{"compound": "WN (tungsten mononitride)", "space_group": "P-62m, no. 189", "system": "on the lattice of TaN", "method": "HISS", "calculated band gap [eV]": 0.0}
{"compound": "RaSrBiAsO6", "space_group": "R3, no. 146", "system": "on the lattice of BaSrBiAsO6", "method": "HSE06", "calculated band gap [eV]": 2.8}
{"compound": "MnCo2FeN", "space_group": "P4/mmm, no. 123", "method": "r²SCAN+rVV10", "calculated band gap [eV]": 0.0}
{"compound": "SnGeCO6", "space_group": "P312, no. 149", "method": "GW (G₀W₀@PBEsol)", "calculated band gap [eV]": 2.7}
{"compound": "TaPt2S3Te2Se", "space_group": "Cm", "method": "HISS", "calculated band gap [eV]": 0.0}
{"compound": "MgYCuAsP", "space_group": "Cm, no. 8", "method": "HSE12+SOC", "calculated band gap [eV]": 0.9}
{"compound": "Y3CuO6", "space_group": "P-1, no. 2", "method": "r2SCAN", "calculated band gap [eV]": 1.1}
{"compound": "Ti2NbCu", "space_group": "Fm-3m, no. 225", "method": "HSE06", "calculated band gap [eV]": 0.0}
{"compound": "Mg4ZnO5", "space_group": "R-3m, no. 166", "system": "-0.8% biaxial strain in the (0001) plane", "method": "r2SCAN", "calculated band gap [eV]": 4.3}
{"compound": "Ga7P2As3Sb2", "space_group": "R3m, no. 160", "system": "on the lattice of In7P2As3Sb2", "method": "HISS", "calculated band gap [eV]": 0.0}
{"compound": "PtNi5", "space_group": "Cmmm, no. 65", "method": "HSEsol", "calculated band gap [eV]": 0.0}
{"compound": "SnGe4Se4Te", "space_group": "R3m, no. 160", "system": "+1.5% biaxial strain in the (0001) plane, other dimensions held", "method": "PBEsol", "calculated band gap [eV]": 0.3}
{"compound": "CsLiGeF6", "space_group": "P312", "system": "on the lattice of RbLiGeF6", "method": "r2SCAN", "calculated band gap [eV]": 7.2}
{"compound": "InGaAl2N4", "space_group": "I-42m", "system": "-1.2% biaxial strain in the (001) plane", "method": "PBEsol", "calculated band gap [eV]": 1.9}
{"compound": "Ta2MoC2Si", "space_group": "I4mm, no. 107", "method": "HSE06", "calculated band gap [eV]": 0.0}
{"compound": "CsPbCl3", "space_group": "Cmcm", "method": "B3LYP", "calculated band gap [eV]": 4.6}
{"compound": "Ni3MgC", "space_group": "Pm-3m", "method": "PBEsol+DMFT", "calculated band gap [eV]": 0.0, "experiment": "band gap 0 eV (perovskite, a metal, no gap)"}
{"compound": "Ga6PSb5", "space_group": "Pmm2, no. 25", "system": "on the lattice of In6PSb5", "method": "LDA", "calculated band gap [eV]": 0.0}
{"compound": "LuInB2O6", "space_group": "R-3", "method": "HSE06", "calculated band gap [eV]": 5.7}
{"compound": "TaRuNiCu", "space_group": "Pmmm, no. 47", "system": "-1.6% biaxial strain in the (001) plane", "method": "LAK", "calculated band gap [eV]": 0.0}
{"compound": "MgCuLa", "space_group": "P-62m, no. 189", "method": "HSEsol+SOC", "calculated band gap [eV]": 0.0}
{"compound": "Si5C3", "space_group": "Amm2, no. 38", "system": "at 12 GPa", "method": "HSE06", "calculated band gap [eV]": 0.0}
{"compound": "Cu2ZnZrSe4", "space_group": "I-42m", "system": "+4.5% shear strain between [001] and [100]", "method": "HSE12", "calculated band gap [eV]": 2.1}
{"compound": "LaSn2Ge2", "space_group": "P-3m1, no. 164", "method": "r²SCAN+SOC", "calculated band gap [eV]": 0.0}